At the r²SCAN level, a (31-1) slab of C3Mo2Ti2 (space group C2/m, #12) shows a work function of 4.00 eV.

According to r²SCAN, a (001) slab of CoPd (space group Cmcm, #63) has a work function of 4.67 eV.

According to r2SCAN+rVV10, a (010) slab of Cr3Se2Te (space group Cmcm, #63) has a work function of 4.77 eV.

At the r²SCAN level, the (101) surface of LiSi2B (space group P42/nmc) shows a work function of 3.81 eV.